First-principles data

According to a learned potential (on structures that it relaxed and DFT didn't), elpasolite Cl6Cs2LiY (ion: Cl, by: vacancy, directions: 1) has a diffusion barrier of chlorine vacancies along the easiest route, computed with a machine-learning force field (MLFF) of 0.81 eV.